DFT results

RPBE ΔSCF on r²SCAN+rVV10 geometries run on adsorbate-free Ir(111), surface Ir atom (bonded to 9 Ir, and to N of the adsorbate; 0.1 Å above the adsorbate-free surface's top heavy atom; one of 2 alike) beside the adsorbed product of the step N2H4 → NH2* + NH2* (N2H4 dissociates at its N-N bond), coverage 0.98 per nm² (remark: the product may have lower forms) finished: core-level Ir 4f7/2 binding energy (from the Fermi level, calibrated to one measured line) = 60.77 eV, core-level Ir 4f7/2 binding-energy shift (relative to the substrate's own line) = -0.04 eV